Crystal, Space group, Case, Functional, Average nearest-neighbour interatomic distance [angstrom], Film thickness t from the outermost nuclear positions [angstrom], Minimum distance between any two atoms [angstrom]
Ta2AsP, Imm2, "(100)-oriented surface, d_slab = 5.0 Å", DFT-PBEsol, 2.475, 3.740, 2.347